Simulation summary

Task: estimate the PET-OMat-S (machine-learned potential) result for Mo2Ta2W3 (R-3m, no. 166).
Answer: cell volume per atom 16.5 A^3/atom

Q: What does PBEsol give for AlCa4Zn2 (R-3m, no. 166)?
A: The cell volume per atom is 27.0 A^3/atom.

Task: estimate the HSE06 result for BaFeP2Rh (I-4m2, no. 119).
Answer: cell volume per atom 18.6 A^3/atom

Task: estimate the rigid-ion Morse (force field) result for CaZn2O3 (Immm).
Answer: cell volume per atom 11.1 A^3/atom